Relaxed structures from a DFT study of interstitial H near the interface of SiO2 on Si(001) (model 2)

They can include metastable forms and reference structures, such as a clean host or a free molecule. Learned potentials proposed many of the starting structures, and made any amorphous part.

A periodic cell (H7O84Si167, charge -1), relaxed in r2SCAN:
258
Lattice="12.1738 0 0 0 12.1738 0 0.0833 -0.0539 29.9199" pbc="T T T"
H 12.127 8.181 0.05
Si 9.074 6.947 0.2
Si 7.03 10.746 0.536
Si 4.115 5.249 0.666
O 7.858 7.931 0.656
Si 0.941 0.407 0.815
O 8.613 5.571 0.917
H 3.535 1.232 1.116
Si 10.067 3.007 1.089
O 3.874 6.802 1.051
Si 11.17 7.754 1.086
O 2.052 11.421 1.137
Si 4.92 1.76 1.22
Si 0.031 4.096 1.218
Si 10.915 11.641 1.255
Si 7.324 8.839 1.937
O 2.997 9.102 1.877
Si 6.155 0.052 2.212
Si 8.742 4.591 2.228
Si 1.142 2.334 2.296
Si 4.745 3.76 2.368
Si 3.55 7.652 2.411
Si 9.93 1.149 2.48
Si 12.063 6.068 2.46
Si 11.001 9.653 2.462
Si 2.521 10.565 2.452
Si 6.748 4.272 3.533
Si 5.596 8 3.504
Si 7.939 0.658 3.636
Si 9.039 9.186 3.619
Si 4.359 11.496 3.614
Si 2.965 3.005 3.68
Si 1.806 6.678 3.7
Si 10.281 5.458 3.818
Si 0.645 10.222 3.826
Si 11.656 1.811 3.875
Si 6.14 6.126 4.895
Si 3.687 1.164 4.977
Si 7.318 2.475 4.99
Si 2.402 4.841 5.048
Si 9.647 7.348 5.045
Si 4.948 9.714 5.015
Si 8.502 10.99 5.021
Si 0.059 12.105 5.131
Si 10.98 3.655 5.157
Si 1.232 8.43 5.168
Si 4.302 5.479 6.308
Si 1.905 0.563 6.421
Si 5.498 1.827 6.353
Si 9.12 3.032 6.427
Si 7.865 6.702 6.406
Si 11.511 7.886 6.434
Si 3.114 9.092 6.404
Si 6.713 10.358 6.407
Si 10.348 11.535 6.409
Si 0.628 4.274 6.482
Si 6.104 0.008 7.746
Si 4.897 3.659 7.717
Si 3.694 7.27 7.747
Si 9.745 1.19 7.766
Si 1.265 2.406 7.768
Si 8.509 4.87 7.768
Si 12.153 6.088 7.821
Si 7.287 8.529 7.771
Si 10.954 9.723 7.79
Si 2.498 10.919 7.779
Si 7.927 0.582 9.12
Si 11.597 1.787 9.11
Si 3.086 3.037 9.116
Si 6.698 4.25 9.134
Si 1.849 6.71 9.122
Si 5.477 7.912 9.14
Si 9.116 9.12 9.127
Si 0.644 10.323 9.124
Si 4.304 11.563 9.136
Si 10.327 5.462 9.157
Si 3.682 1.204 10.498
Si 7.295 2.389 10.477
Si 10.949 3.599 10.467
Si 2.467 4.873 10.458
Si 6.112 6.098 10.491
Si 9.729 7.318 10.492
Si 1.262 8.525 10.522
Si 4.884 9.745 10.511
Si 8.527 10.94 10.499
Si 0.038 12.144 10.493
Si 9.118 2.975 11.827
Si 0.621 4.246 11.773
Si 4.288 5.481 11.836
Si 11.556 7.945 11.835
Si 10.377 11.533 11.843
Si 1.87 0.557 11.87
Si 5.492 1.79 11.885
Si 7.921 6.737 11.869
Si 3.085 9.142 11.912
Si 6.709 10.341 11.87
Si 1.252 2.433 13.131
Si 8.492 4.833 13.116
Si 12.147 6.073 13.098
Si 9.709 1.142 13.213
Si 4.921 3.66 13.193
Si 3.77 7.308 13.228
Si 7.354 8.581 13.272
Si 11.017 9.764 13.27
Si 2.454 10.935 13.344
Si 6.04 12.113 13.271
Si 11.595 1.809 14.449
Si 10.306 5.44 14.432
Si 1.807 6.732 14.367
Si 3.077 3.029 14.491
Si 7.867 0.518 14.611
Si 6.73 4.296 14.566
Si 9.2 9.219 14.645
Si 5.624 7.823 14.669
Si 0.613 10.358 14.745
Si 4.282 11.462 14.759
Si 2.438 4.939 15.68
Si 10.918 3.603 15.775
Si 9.545 7.201 15.789
Si 3.654 1.255 15.941
Si 7.363 2.445 15.852
Si 12.148 0.149 16.003
Si 1.19 8.369 15.951
Si 6.508 6.055 16.136
Si 4.875 9.523 16.128
Si 8.502 10.976 16.147
O 8.035 6.861 16.341
Si 0.541 4.468 16.948
Si 4.084 5.982 16.965
Si 11.546 7.324 17.105
Si 10.099 0.278 17.233
Si 5.521 1.983 17.193
Si 9.312 2.594 17.179
Si 1.785 0.913 17.331
Si 3.196 8.189 17.28
H 6.776 5.297 17.408
Si 6.759 9.95 17.54
O 12.124 5.87 17.6
O 5.171 3.283 18.095
O 6.025 0.847 18.24
H 2.138 11.957 18.229
Si 1.403 2.994 18.507
O 11.355 8.118 18.511
O 9.15 3.346 18.66
Si 4.162 4.412 18.68
O 2.983 8.534 18.887
Si 6.019 11.605 19.003
O 2.793 3.619 19.105
O 9.882 10.167 19.188
Si 7.297 8.396 19.346
O 8.847 7.831 19.415
Si 10.475 11.659 19.391
O 6.249 7.148 19.513
Si 10.246 8.644 19.533
O 4.521 11.377 19.606
O 0.378 2.852 19.765
O 12.043 11.669 19.867
O 4.84 4.951 20.057
Si 8.882 3.207 20.25
O 7.041 11.702 20.268
O 7.858 1.989 20.514
Si 2.931 8.334 20.489
O 9.632 0.092 20.642
Si 5.356 6.364 20.629
H 7.107 9.213 20.568
O 2.314 0.036 20.802
O 1.436 7.913 20.948
Si 8.1 0.474 21.021
O 10.268 2.889 21.025
O 8.219 4.508 20.963
O 4.058 7.275 20.997
O 10.966 8.657 20.975
Si 3.644 11.278 20.953
Si 11.858 2.724 21.204
O 3.231 9.745 21.208
Si 0.739 12.095 21.176
Si 12.188 7.901 21.714
O 0.139 1.288 21.796
O 11.712 6.36 21.79
O 6.273 5.983 21.928
O 4.545 11.733 22.212
O 0.143 3.837 22.271
Si 7.318 4.792 22.29
O 0.659 10.957 22.3
H 7.931 0.348 22.472
O 6.582 3.412 22.753
Si 12.011 5.268 22.926
O 0.1 8.609 23.184
O 8.233 5.231 23.567
Si 12.219 10.187 23.558
O 1.145 5.775 23.709
Si 4.587 0.01 23.753
O 4.951 1.577 23.759
O 10.71 10.74 23.787
O 10.81 5.277 23.994
Si 6.106 2.638 24.093
O 3.133 11.908 24.412
Si 9.413 4.786 24.589
O 5.7 11.395 24.608
O 9.528 3.171 24.712
O 7.316 1.841 24.838
O 8.2 10.638 24.762
O 6.316 8.878 24.947
O 0.958 10.471 24.876
O 3.233 5.216 25.014
O 5.606 6.351 24.959
Si 9.721 11.093 25.016
O 5.487 3.741 25.091
O 9.66 0.535 25.225
Si 1.647 5.399 25.18
Si 6.719 10.393 25.335
Si 8.825 1.911 25.434
Si 4.74 5.096 25.5
Si 2.382 10.967 25.482
O 0.974 3.973 25.606
Si 6.047 7.602 25.88
O 3.317 9.703 25.873
O 9.2 5.459 26.054
O 1.276 6.618 26.187
O 10.297 10.178 26.22
O 2.919 2.452 26.548
O 7.383 7.251 26.72
O 0.457 1.553 26.814
Si 1.384 2.906 26.763
O 4.859 7.908 26.934
O 2.149 11.745 26.878
O 8.777 2.231 27.016
O 6.665 10.543 26.968
O 4.726 5.16 27.118
H 3.631 2.644 27.169
Si 8.282 6.023 27.262
Si 3.731 8.999 27.28
O 12.015 8.5 27.487
Si 1.091 7.429 27.579
Si 11.124 9.872 27.563
Si 0.904 0.225 27.666
O 7.306 4.813 27.747
O 12.003 11.207 27.843
O 2.423 8.297 27.921
O 5.434 2.917 28.077
O 1.154 3.688 28.143
Si 5.773 4.509 28.148
O 5.506 0.296 28.262
O 4.414 10.059 28.312
Si 5.833 10.868 28.351
O 9.286 0.151 28.49
Si 8.882 1.72 28.53
O 9.158 6.586 28.51
O 0.923 6.275 28.724
O 10.003 9.783 28.756
Si 5.867 1.675 29.041
O 1.278 0.736 29.161
O 7.462 1.821 29.29
Si 1.317 4.786 29.297
O 9.883 2.646 29.395
O 5.5 5.126 29.607
Si 9.395 11.092 29.581
O 2.89 4.725 29.747

A periodic cell (H7O84Si167, net moment 1 μB), relaxed in r2SCAN:
258
Lattice="12.1738 0 0 0 12.1738 0 0.0833 -0.0539 29.9199" pbc="T T T"
H 12.135 8.177 0.053
Si 9.076 6.947 0.198
Si 7.032 10.745 0.534
Si 4.118 5.248 0.665
O 7.861 7.931 0.656
Si 0.943 0.404 0.812
O 8.616 5.572 0.921
H 3.537 1.228 1.119
Si 10.072 3.005 1.087
O 3.878 6.8 1.053
Si 11.173 7.751 1.085
O 2.054 11.419 1.137
Si 4.922 1.759 1.217
Si 0.035 4.093 1.215
Si 10.917 11.639 1.252
Si 7.326 8.838 1.934
O 2.999 9.099 1.88
Si 6.158 0.051 2.208
Si 8.745 4.588 2.225
Si 1.145 2.331 2.293
Si 4.747 3.757 2.367
Si 3.552 7.649 2.41
Si 2.524 10.562 2.449
Si 9.934 1.146 2.478
Si 12.065 6.064 2.459
Si 11.004 9.651 2.459
Si 6.751 4.267 3.53
Si 5.6 7.995 3.502
Si 7.943 0.654 3.631
Si 9.043 9.182 3.616
Si 4.365 11.493 3.609
Si 2.968 3.001 3.676
Si 1.808 6.674 3.698
Si 10.284 5.452 3.818
Si 0.647 10.218 3.823
Si 11.66 1.807 3.872
Si 6.144 6.121 4.891
Si 3.692 1.159 4.971
Si 7.323 2.47 4.985
Si 2.405 4.836 5.045
Si 9.652 7.343 5.042
Si 4.952 9.71 5.01
Si 8.505 10.986 5.016
Si 0.063 12.101 5.128
Si 10.984 3.648 5.157
Si 1.235 8.427 5.165
Si 5.504 1.82 6.345
Si 4.307 5.473 6.303
Si 1.912 0.556 6.414
Si 9.123 3.022 6.425
Si 7.869 6.695 6.402
Si 11.515 7.88 6.43
Si 3.119 9.089 6.4
Si 6.716 10.353 6.401
Si 10.351 11.53 6.404
Si 0.632 4.267 6.48
Si 6.107 0.002 7.739
Si 4.904 3.651 7.708
Si 3.698 7.265 7.74
Si 9.748 1.18 7.764
Si 1.273 2.396 7.761
Si 8.514 4.863 7.762
Si 12.159 6.083 7.817
Si 7.29 8.523 7.764
Si 10.956 9.719 7.784
Si 2.504 10.915 7.774
Si 7.928 0.569 9.119
Si 11.606 1.774 9.101
Si 3.096 3.026 9.106
Si 6.704 4.24 9.127
Si 1.856 6.704 9.117
Si 5.48 7.906 9.134
Si 9.117 9.114 9.12
Si 0.647 10.321 9.114
Si 4.311 11.561 9.132
Si 10.332 5.454 9.151
Si 2.48 4.861 10.444
Si 3.69 1.201 10.499
Si 7.302 2.38 10.471
Si 10.968 3.59 10.452
Si 6.118 6.09 10.48
Si 9.73 7.312 10.481
Si 1.259 8.522 10.509
Si 4.886 9.739 10.503
Si 8.527 10.927 10.501
Si 0.042 12.134 10.491
Si 9.142 2.951 11.804
Si 0.642 4.233 11.759
Si 4.299 5.469 11.826
Si 11.555 7.94 11.822
Si 10.378 11.519 11.842
Si 1.874 0.553 11.868
Si 5.503 1.785 11.887
Si 7.925 6.722 11.861
Si 3.077 9.152 11.895
Si 6.704 10.331 11.873
Si 1.262 2.428 13.132
Si 8.542 4.815 13.081
Si 12.169 6.067 13.066
Si 9.724 1.132 13.21
Si 4.94 3.661 13.199
Si 3.739 7.302 13.19
Si 7.351 8.56 13.273
Si 11.002 9.744 13.269
Si 2.447 10.932 13.344
Si 6.044 12.106 13.275
Si 10.356 5.408 14.405
Si 1.798 6.746 14.364
Si 11.605 1.802 14.454
Si 3.099 3.007 14.492
Si 6.803 4.247 14.539
Si 7.881 0.501 14.604
Si 5.548 7.87 14.636
Si 9.192 9.196 14.665
Si 0.595 10.357 14.736
Si 4.276 11.469 14.76
Si 2.364 4.907 15.636
Si 10.913 3.582 15.789
Si 9.637 7.165 15.767
Si 7.375 2.409 15.871
Si 6.662 6.182 15.877
Si 12.138 0.133 16.003
Si 3.648 1.248 15.963
Si 1.173 8.383 15.953
Si 4.868 9.544 16.156
Si 8.504 10.97 16.159
O 8.164 6.684 16.376
Si 0.532 4.43 16.978
Si 11.576 7.301 17.133
Si 10.101 0.266 17.25
Si 5.513 1.998 17.201
Si 9.315 2.579 17.201
H 5.962 5.895 17.16
Si 3.648 6.008 17.174
Si 1.774 0.869 17.34
Si 3.14 8.3 17.326
O 12.139 5.844 17.624
Si 6.752 9.977 17.56
O 5.207 3.389 17.995
H 2.143 11.905 18.221
O 5.964 0.904 18.314
Si 1.411 2.934 18.526
O 11.344 8.094 18.526
O 9.135 3.345 18.668
Si 4.144 4.37 18.729
O 2.958 8.663 18.923
Si 6.002 11.632 19.029
O 2.84 3.478 19.128
O 9.888 10.159 19.184
O 8.83 7.836 19.414
Si 7.28 8.394 19.364
Si 10.479 11.649 19.408
O 6.244 7.13 19.499
Si 10.237 8.636 19.547
O 4.517 11.351 19.63
O 0.376 2.841 19.772
O 12.048 11.666 19.871
O 4.849 4.93 20.072
Si 8.878 3.205 20.266
O 7.048 11.699 20.27
O 7.861 1.981 20.526
Si 2.921 8.369 20.52
Si 5.352 6.361 20.632
H 7.075 9.198 20.59
O 9.633 0.081 20.654
O 2.314 0.024 20.81
Si 8.103 0.468 21.039
O 10.269 2.888 21.026
O 8.208 4.507 20.966
O 4.04 7.268 20.953
O 1.426 7.939 20.955
O 10.951 8.648 20.987
Si 3.65 11.28 20.989
Si 11.858 2.717 21.219
Si 0.738 12.085 21.19
O 3.255 9.746 21.284
Si 12.18 7.901 21.729
O 0.136 1.279 21.804
O 11.724 6.354 21.785
O 6.269 5.991 21.927
O 4.561 11.77 22.222
O 0.147 3.834 22.273
Si 7.313 4.795 22.302
O 0.654 10.94 22.301
H 7.929 0.336 22.488
O 6.57 3.419 22.758
Si 12.016 5.267 22.931
O 0.087 8.603 23.198
O 8.233 5.236 23.568
Si 12.212 10.183 23.571
O 1.15 5.775 23.71
Si 4.588 0.025 23.774
O 4.941 1.593 23.787
O 10.707 10.744 23.788
O 10.809 5.281 23.987
Si 6.106 2.648 24.109
O 3.128 11.904 24.41
Si 9.415 4.79 24.592
O 5.702 11.406 24.621
O 9.53 3.175 24.709
O 7.322 1.845 24.834
O 8.199 10.646 24.765
O 6.314 8.887 24.947
O 0.957 10.471 24.881
O 3.237 5.213 25.013
O 5.603 6.362 24.961
Si 9.721 11.097 25.022
O 5.504 3.756 25.107
O 9.664 0.539 25.225
Si 1.652 5.399 25.184
Si 6.72 10.399 25.343
Si 8.83 1.915 25.435
Si 4.742 5.106 25.508
Si 2.382 10.966 25.487
O 0.973 3.974 25.605
Si 6.049 7.61 25.883
O 3.317 9.702 25.876
O 9.203 5.463 26.054
O 1.282 6.62 26.188
O 10.3 10.179 26.221
O 2.921 2.452 26.539
O 7.388 7.257 26.716
O 0.457 1.552 26.813
Si 1.386 2.905 26.76
O 4.865 7.915 26.941
O 2.151 11.747 26.881
O 8.779 2.236 27.017
O 6.668 10.542 26.975
O 4.723 5.17 27.126
H 3.631 2.639 27.162
Si 8.283 6.028 27.261
Si 3.732 9.001 27.285
O 12.018 8.499 27.487
Si 1.093 7.429 27.581
Si 11.126 9.871 27.564
Si 0.904 0.226 27.667
O 7.306 4.819 27.745
O 12.004 11.208 27.845
O 2.425 8.297 27.926
O 5.436 2.92 28.074
O 1.162 3.686 28.142
Si 5.774 4.513 28.148
O 5.509 0.299 28.262
O 4.412 10.064 28.316
Si 5.832 10.871 28.353
O 9.285 0.15 28.489
Si 8.883 1.72 28.529
O 9.16 6.586 28.51
O 0.925 6.274 28.723
O 10.005 9.782 28.757
Si 5.87 1.679 29.038
O 1.278 0.738 29.161
O 7.464 1.826 29.291
Si 1.322 4.785 29.293
O 9.889 2.642 29.396
O 5.506 5.122 29.612
Si 9.395 11.091 29.578
O 2.892 4.723 29.749

A periodic cell (H7O84Si167, charge -1), relaxed in r2SCAN:
258
Lattice="12.1738 0 0 0 12.1738 0 0.0833 -0.0539 29.9199" pbc="T T T"
H 12.077 8.173 0.055
Si 9.032 6.949 0.258
Si 7.003 10.732 0.554
Si 4.102 5.237 0.695
O 7.807 7.904 0.732
Si 0.929 0.393 0.828
O 8.603 5.545 0.938
H 3.516 1.217 1.141
Si 10.056 2.989 1.109
O 3.879 6.796 1.063
Si 11.143 7.743 1.109
O 2.043 11.409 1.144
Si 4.9 1.749 1.228
Si 0.015 4.076 1.237
Si 10.902 11.625 1.261
O 2.99 9.09 1.882
Si 7.293 8.846 1.986
Si 6.143 0.048 2.218
Si 8.734 4.57 2.249
Si 1.135 2.317 2.305
Si 4.736 3.744 2.385
Si 3.542 7.643 2.419
Si 9.924 1.129 2.491
Si 12.053 6.055 2.466
Si 10.992 9.644 2.475
Si 2.515 10.552 2.456
Si 6.741 4.257 3.541
Si 5.58 7.992 3.526
Si 7.932 0.647 3.638
Si 9.034 9.182 3.634
Si 4.355 11.483 3.616
Si 2.958 2.985 3.686
Si 1.8 6.66 3.698
Si 10.277 5.445 3.826
Si 0.641 10.209 3.828
Si 11.651 1.795 3.88
Si 6.139 6.112 4.897
Si 3.687 1.147 4.976
Si 7.32 2.464 4.991
Si 2.399 4.824 5.045
Si 9.648 7.337 5.044
Si 4.945 9.708 5.022
Si 8.505 10.986 5.022
Si 0.061 12.092 5.13
Si 10.983 3.642 5.158
Si 1.233 8.415 5.162
Si 5.502 1.81 6.344
Si 4.302 5.458 6.297
Si 1.909 0.546 6.415
Si 9.127 3.017 6.423
Si 7.87 6.685 6.399
Si 11.516 7.871 6.426
Si 3.114 9.078 6.397
Si 6.722 10.342 6.399
Si 10.352 11.526 6.403
Si 0.631 4.255 6.481
Si 6.124 -0.006 7.726
Si 4.903 3.641 7.704
Si 3.698 7.251 7.726
Si 9.763 1.18 7.758
Si 1.273 2.386 7.762
Si 8.52 4.857 7.757
Si 12.162 6.075 7.809
Si 7.303 8.513 7.756
Si 10.96 9.712 7.771
Si 2.504 10.903 7.765
Si 7.947 0.566 9.1
Si 11.612 1.763 9.108
Si 3.095 3.021 9.101
Si 6.71 4.224 9.112
Si 10.341 5.444 9.142
Si 1.859 6.699 9.105
Si 5.488 7.886 9.104
Si 9.134 9.101 9.111
Si 0.647 10.314 9.101
Si 4.326 11.546 9.095
Si 10.974 3.585 10.448
Si 2.478 4.864 10.438
Si 3.715 1.18 10.457
Si 7.321 2.37 10.455
Si 6.128 6.077 10.452
Si 9.757 7.301 10.475
Si 1.257 8.519 10.491
Si 4.901 9.722 10.451
Si 8.56 10.928 10.473
Si 0.058 12.116 10.492
Si 1.919 0.538 11.829
Si 5.516 1.768 11.848
Si 9.156 2.934 11.798
Si 0.638 4.238 11.758
Si 4.311 5.468 11.801
Si 7.94 6.702 11.824
Si 11.579 7.92 11.836
Si 3.088 9.164 11.838
Si 6.719 10.332 11.797
Si 10.401 11.489 11.848
Si 1.319 2.42 13.067
Si 8.543 4.804 13.064
Si 12.162 6.052 13.111
Si 3.73 7.324 13.128
Si 9.764 1.113 13.196
Si 4.949 3.645 13.154
Si 7.382 8.574 13.177
Si 6.061 12.08 13.213
Si 11.019 9.707 13.3
Si 2.488 10.924 13.311
Si 11.696 1.775 14.378
Si 10.323 5.376 14.438
Si 1.84 6.723 14.359
Si 7.894 0.463 14.529
Si 3.111 3.047 14.454
Si 6.797 4.226 14.499
Si 5.562 7.959 14.497
Si 9.162 9.127 14.657
Si 0.665 10.327 14.718
Si 4.306 11.505 14.728
Si 11.015 3.523 15.712
Si 2.565 4.971 15.683
Si 7.517 2.385 15.771
Si 6.401 6.179 15.772
Si 9.443 7.077 15.822
Si 0.077 0.123 15.941
Si 3.72 1.319 15.914
Si 1.198 8.338 15.944
Si 4.905 9.583 16.114
Si 8.527 10.942 16.096
O 7.911 6.634 16.393
Si 0.61 4.48 16.935
Si 4.273 6.048 16.98
Si 10.179 0.231 17.091
Si 5.647 2.044 17.1
Si 9.443 2.489 17.109
Si 11.504 7.299 17.095
Si 1.855 0.932 17.308
Si 3.251 8.222 17.265
O 12.134 5.866 17.584
Si 6.786 10.007 17.557
O 5.464 3.413 17.972
O 5.935 0.883 18.188
H 2.241 11.982 18.201
H 8.865 4.219 18.341
O 11.322 8.174 18.449
Si 1.556 3.038 18.494
Si 4.397 4.43 18.639
O 3.038 3.591 18.923
O 3.031 8.493 18.88
Si 6.04 11.694 19.019
O 8.705 4.666 19.2
O 9.863 10.232 19.242
Si 10.497 11.726 19.29
O 8.856 7.895 19.428
Si 7.315 8.461 19.375
Si 10.256 8.705 19.523
O 6.289 7.203 19.577
O 4.568 11.378 19.648
O 12.057 11.687 19.812
O 0.738 3.034 19.893
O 4.979 4.952 20.063
O 7.064 11.977 20.249
O 9.656 0.32 20.447
O 7.941 2.323 20.384
Si 8.914 3.629 20.413
Si 2.96 8.307 20.488
O 10.415 3.06 20.624
H 7.124 9.322 20.57
Si 5.423 6.376 20.681
O 2.311 0.027 20.798
Si 8.171 0.796 20.882
O 1.465 7.869 20.934
O 11.025 8.681 20.934
O 4.081 7.245 21.011
Si 3.643 11.273 20.964
Si 11.916 2.82 21.131
Si 0.719 12.13 21.136
O 3.233 9.731 21.189
O 0.094 1.34 21.692
O 8.537 4.533 21.704
Si 12.212 7.9 21.696
O 11.692 6.375 21.794
O 6.313 6.022 22.005
O 4.52 11.716 22.244
H 8.074 0.713 22.347
O 0.604 11.03 22.299
O 12.164 3.834 22.36
Si 7.274 4.867 22.633
O 6.447 3.489 22.891
Si 11.877 5.291 22.962
O 0.127 8.638 23.15
Si 12.193 10.209 23.54
Si 4.561 -0.017 23.786
O 4.907 1.552 23.817
O 1.005 5.77 23.78
O 10.672 10.721 23.793
O 10.617 5.365 23.961
O 7.956 5.299 24.053
Si 6.019 2.639 24.197
O 3.107 11.877 24.438
O 5.677 11.365 24.634
O 9.492 3.188 24.758
Si 9.345 4.809 24.751
O 8.174 10.6 24.785
O 7.264 1.861 24.903
O 0.92 10.475 24.872
O 5.445 6.34 24.982
O 6.279 8.841 24.955
Si 9.689 11.083 25.025
O 3.113 5.16 25.082
O 9.606 0.528 25.219
O 5.362 3.698 25.219
Si 1.53 5.376 25.234
Si 6.691 10.353 25.353
Si 8.79 1.912 25.459
Si 2.34 10.947 25.5
Si 4.623 5.076 25.57
O 0.837 3.959 25.658
Si 5.995 7.563 25.885
O 3.263 9.677 25.905
O 1.201 6.607 26.237
O 10.283 10.191 26.238
O 9.322 5.412 26.259
O 2.831 2.431 26.516
O 7.356 7.17 26.663
Si 1.305 2.888 26.787
O 0.38 1.535 26.859
O 2.097 11.734 26.89
O 8.767 2.217 27.043
O 4.856 7.918 26.981
O 6.634 10.501 26.987
H 3.553 2.608 27.128
O 4.657 5.177 27.187
Si 8.259 6.005 27.323
Si 3.701 8.986 27.312
O 11.983 8.497 27.529
Si 1.052 7.42 27.627
Si 11.087 9.865 27.59
Si 0.862 0.21 27.694
O 7.265 4.795 27.772
O 11.968 11.192 27.898
O 2.399 8.273 27.956
O 5.391 2.904 28.089
O 1.152 3.671 28.176
Si 5.731 4.496 28.174
O 5.501 0.283 28.266
O 4.373 10.064 28.335
Si 5.806 10.85 28.365
O 9.247 0.139 28.52
Si 8.857 1.711 28.555
O 9.071 6.638 28.571
O 0.896 6.263 28.77
O 9.954 9.769 28.771
Si 5.841 1.666 29.048
O 1.265 0.728 29.178
O 7.433 1.831 29.307
Si 1.3 4.772 29.328
O 9.866 2.631 29.419
O 5.489 5.096 29.645
Si 9.362 11.078 29.604
O 2.87 4.717 29.787
